First-principles data

Compound, Symmetry, Case, Theory, Result
4H-SiC, P63mc, "Mg on Si's site next to interstitial F, 4H polytype, charge 0, Cs symmetry, local vibrational mode: the 4th highest of 6, mostly of atoms other than the defect's F and Mg, in a phonon gap", DFT-r2SCAN, kinetic energy distribution (KED) fraction for one carbon atom 2.17 Å from the defect's magnesium 0.02
GaN (gallium mononitride), -, "cadmium–beryllium defect pair (Cd_Ga–Be_i), charge +1, C1 but nearly Cs symmetry, local vibrational mode: the 6th highest of 7, in a phonon gap", DFT-r2SCAN, fractional contribution to the kinetic energy of the mode from one nitrogen atom located 1.67 Å from the defect beryllium 0.34; fractional contribution to the kinetic energy of the mode from one nitrogen atom located 1.68 Å from the defect beryllium 0.33; kinetic energy distribution (KED) fraction for the Be atom in the defect 0.15; fraction of the mode's kinetic energy on a Ga atom 2.29 Å from the defect's Be atom (larger fraction of 2 such atoms) 0.04; fraction of the mode's kinetic energy on a Ga atom 2.29 Å from the defect's Be atom (smaller fraction of 2 such atoms) 0.04